Q: What does r²SCAN+rVV10 give for monoclinic wolframite scandium orthoniobate?
A: The theoretical density is 4.84 g/cc, the decomposition energy (negative if stable) is -54 meV per atom and the atomisation energy per atom is 7.12 eV/atom.

Q: What does DFT (r2SCAN) give for NiSc7W12O48 in P1?
A: The cell volume per atom is 18.0 Å^3/atom.

Task: estimate the r²SCAN+rVV10 result for AgAuTe in C2/m.
Answer: cell volume per atom 24.2 Å^3/atom

Task: estimate the DFT (r2SCAN) result for Mg2MnIr5B2 in P4/mbm.
Answer: shear modulus 115 GPa and tensile modulus 294 GPa